formula	system	method	remark	segregation energy relative to dopants at the film center (negative when segregation is favored) [eV per N]
m-ZrO₂ (1̄11) slab in vacuum (P21/c, 6 cation layers)	bare, doped with 1 N for O and 1 F for O per 44 Å² cell, dopants in the outermost cation layer	PBEsol on r²SCAN+rVV10 geometries	the same calculation in r2SCAN+rVV10 missed its lab check	-0.674